Task: estimate the DFT-PBEsol result for open-framework Si (Si24).
Answer: E − E(Ia-3) -26.05 meV/atom